Computed values

- O-site vacancy in amorphous quaternary In–Ga–Zn–O, In:Ga:Zn = 4:1:1, site average, O bonded to 2×In + 1×Ga: r2SCAN (remark: a learned potential made the glass; not checked against measurements) relative site energy versus the average O site (q = +2) 0.04 eV
- dissociation of SiF* into F* and Si* on Si-terminated C54 TiSi2(111): harmonic transition-state theory on RPBE//rev-vdW-DF2 (remark: the surface itself rearranges) log10 k_fwd (s⁻¹) at 200 °C 3.6, log10 k_fwd (s⁻¹) at 300 °C 5.2, log10 k_fwd (s⁻¹) at 400 °C 6.4, log10 of the reverse rate constant in s⁻¹ at 300 °C, per site at unit coverages 4.6
- CoSi [P2_13], W_Si: PBEsol + defect scattering theory (remark: not checked against measurements; only the initial slope, as a whole at.% may add far less; may not be converged with the cell's size) Δρ_0/c in the dilute limit 175 μΩ cm per at.%
- otherwise adsorbate-free Ge(001)-(2×1), reaction H* + Cl* → HCl(g) (recombinative desorption) at the two atoms of one dimer (Ge-H and Sn-Cl), lateral cell area of 2.56 nm²: RPBE//r2SCAN+rVV10 (remark: r2SCAN+rVV10 missed its lab check on barriers; the reference surface relaxed to a lower form) activation energy barrier (E_a) 1.41 eV, reverse reaction barrier relative to the adsorbed product state 0.16 eV, overall barrier height, largest energy difference between any state and a later, higher one, counting desorption 1.41 eV